Computed values

Compound & System & Functional & Remark & Fermi level above the monoclinic HfO$_2$ VBM at which charge states +2 and +1 have equal formation energy [eV] \\
\hline
an O vacancy with added H near the interface of monoclinic HfO2(001) on amorphous SiO2 & 0.2 Å into the monoclinic HfO2 from interface 1 & r²SCAN & one site in one model; a metastable level in HSE06; the passivant doesn't stay bonded at the defect; the defect moves or rebonds away from this site; includes a wider rearrangement of the stack; its depth differs with its charge; the same calculation in HSE06 missed its lab check & 1.55 \\